Calculated properties

At the DFT (PBEsol) level, SrScAg2Ga2 (space group P-3m1) shows a cell volume per atom of 21.5 A^3/atom.
At the DFT (PBEsol) level, Pb2SnZnTe4 (space group P4/mmm) shows a cell volume per atom of 30.5 A^3/atom.
At the PET-OMat-S (machine-learned potential) level, cubic Cr6IrRh (space group Pm-3, No. 200) (+2% biaxial strain parallel to (001)) shows a cell volume per atom of 12.8 A^3/atom.
According to r2SCAN meta-GGA, monoclinic Nb2NiBi (space group P2_1/m, No. 11) (+0.5% biaxial strain parallel to (010)) has a cell volume per atom of 18.4 A^3/atom.
According to DFT (PBEsol), tetragonal AgPtAu6 (space group I4/mmm, No. 139) (+0.75% biaxial strain parallel to (110)) has a cell volume per atom of 16.9 A^3/atom.
At the r2SCAN meta-GGA level, tetragonal Ce2FeO4 (space group I4/mmm, No. 139) (remark: doubtful) shows a cell volume per atom of 13.1 A^3/atom.
At the HSE06 hybrid DFT level, cubic Y3Tl (space group Pm-3m, No. 221) (-1.5% biaxial strain parallel to (111)) shows a cell volume per atom of 28.5 A^3/atom.
At the r2SCAN+D3(BJ) level, monoclinic Se2S (space group P2_1, No. 4) (-2.4% biaxial strain parallel to (001)) (remark: doubtful: it relaxed to a cell whose proportions differ from the given one's by over 8%) shows a cell volume per atom of 25.8 A^3/atom.
At the PET-OMat-S (machine-learned potential) level, In3Au2Co2Sb3 (space group P3m1) shows a cell volume per atom of 21.7 A^3/atom.
At the DFT (PBEsol) level, monoclinic Ca2Cu3PdGe2P2 (space group C2, No. 5) (+1.6% biaxial strain parallel to (001)) shows a cell volume per atom of 16.6 A^3/atom.
At the HSE06 hybrid DFT level, rhombohedral Sc4RhCo2Hg (space group R-3m, No. 166) (remark: doubtful) shows a cell volume per atom of 18.0 A^3/atom.
At the SevenNet-0 (machine-learned potential) level, cubic TiTaCr4 (space group F-43m, No. 216) shows a cell volume per atom of 13.7 A^3/atom.